- ZnSnSSe (P2/m): r²SCAN formation energy -0.44 eV per atom
- Hg₂SnSTe₂ (Imm2): BLYP (remark: doubtful: it includes the strain energy of another functional's geometry) formation energy -0.23 eV per atom
- Nb2GaC (R-3m): RPA@r2SCAN formation energy -0.53 eV per atom
- In2Ga2NSb3 (P3m1): r²SCAN formation energy 0.18 eV per atom
- Ag2CuIn2 (I4mm): AM05 formation energy 0.05 eV per atom
- In₃Ru (P4₂/mnm): N12 (remark: doubtful: it includes the strain energy of another functional's geometry) formation energy -0.15 eV per atom
- Mg₂Pb₃GeSn₂S₈ (C2/m): PET-MAD-S 1.6 (machine-learned potential) formation energy -0.75 eV per atom
- Pb₃MgSr₂ (Cm): HSE06 formation energy -0.45 eV per atom
- MoTa₂TiO₆ (R3): vdW-DF2 (remark: doubtful: it includes the strain energy of another functional's geometry) formation energy -2.52 eV per atom
- CrTi₃Te₆ (R3̄): LDA (remark: doubtful: the run may have ended in a false, metastable or unconverged electronic or spin state) formation energy -0.59 eV per atom
- Ag₈Ti (I4/mmm): PBEsol formation energy 0.07 eV per atom
- AgSrAs (I4₁md): PET-MAD-S 1.6 (machine-learned potential) formation energy -0.86 eV per atom
- Co2Pt3 (R-3m): r²SCAN formation energy -0.02 eV per atom
- Mg₃CdSe₄ (Pmm2): MACE-MPA-0 (machine-learned potential) formation energy -1.10 eV per atom
- MoNbSeTe₃ (P6̄m2): LDA (remark: doubtful: it includes the strain energy of another functional's geometry) formation energy -0.47 eV per atom
- Cu4HF3 (Pm-3m): r²SCAN formation energy -0.57 eV per atom